First-principles data

DFT (PBE) run on ordered Sc0.25Al0.75N in P3m1, No. 156, lead replacing aluminum (site 1 of 3), substitution level 1/12 (remark: doubtful) finished: total spin moment per cell = 0.125 Bohr magnetons, max. atomic spin moment m_s = 0.021 Bohr magnetons
r2SCAN meta-GGA run on ScCu2AlO4 in P-3m1, No. 164, neutral scandium vacancy, supercell of 32 atoms finished: total spin moment per cell = 3 Bohr magnetons, max. atomic spin moment m_s = 0.237 Bohr magnetons